1. gaseous Sb(SiMe3)3, name: tris(trimethylsilyl)antimony: ωB97X-D3(BJ) energy of zero-point vibrations 9.213 eV